crystal	system	functional	remark	segregation energy from the film's middle (negative if favorable) [eV per Gd]
polar o-phase (Pca21) Hf₀.₅Zr₀.₅O₂ (001) film with 6 layers of metal ions and vacuum on both sides	polar axis c, Hf and Zr in alternate planes, 1×2 cell, with 2 × (OH⁻ added on the positive face and H⁺ added on the negative face), doped with 2 Gd for Hf and 1 O vacancy per 53 Å² cell, dopants in the outermost cation layer at the polarization's positive face	one-shot HSE06 on r2SCAN+rVV10 orbitals and geometries	the same calculation in r2SCAN+rVV10 missed its lab check; includes a lasting rearrangement of the host; the doped film is only metastable with the dopants in the middle	-0.380